Calculated properties

* tetragonal Zr3Pd4As4 (#121): r2SCAN+rVV10 density 7.52 g/cm³, energy above competing phases 141 meV/atom, cohesive energy 5.16 eV/atom
* SiBr2Cl4 (P1): r2SCAN+rVV10 density 2.59 g/cm³, energy above competing phases 35 meV/atom, cohesive energy 2.90 eV/atom
* Mo3O9·H2O (Cm): r2SCAN+rVV10 density 4.20 g/cm³, energy above competing phases 6 meV/atom, cohesive energy 5.30 eV/atom
* Hf2Se (P63/mmc): r2SCAN+D4 density 11.62 g/cm³, energy above competing phases -39 meV/atom, states at Fermi level 0.35 per eV per atom
* clinopyroxene magnesium metagermanate: r2SCAN+rVV10 density 4.47 g/cm³, energy above competing phases 3 meV/atom, cohesive energy 5.29 eV/atom [observed: MgGeO3 (ilmenite, R-3): density 4.97 g/cm³]
* Cu2In3Sn (Fmm2): r2SCAN meta-GGA density 8.29 g/cm³, energy above competing phases 64 meV/atom, cohesive energy 3.02 eV/atom, states at Fermi level 0.29 per eV per atom
* orthorhombic cesium strontium iodide (#63): r2SCAN+rVV10 density 4.29 g/cm³, energy above competing phases 0 meV/atom, cohesive energy 3.33 eV/atom [observed: CsSrI3 (Cmcm): density 4.25 g/cm³ (single crystal, Eu-doped)]
* rhombohedral BaSn(BO3)2 (#148): r2SCAN+rVV10 density 4.86 g/cm³, energy above competing phases -5 meV/atom, cohesive energy 6.20 eV/atom
* ThSbTe (Immm): DFT (PBE) density 8.22 g/cm³, energy above competing phases 63 meV/atom, cohesive energy 4.78 eV/atom, states at Fermi level 0.31 per eV per atom
* cubic LiLaPd2 (#225): DFT (PBEsol) density 7.55 g/cm³, states at Fermi level 0.42 per eV per atom
* LaCo2B2C (I4/mmm): r2SCAN meta-GGA density 6.85 g/cm³, energy above competing phases 111 meV/atom, cohesive energy 5.85 eV/atom, states at Fermi level 0.35 per eV per atom
* orthorhombic GaAl2AsSe3 (#25): r2SCAN+rVV10 density 4.27 g/cm³, energy above competing phases 39 meV/atom, cohesive energy 3.90 eV/atom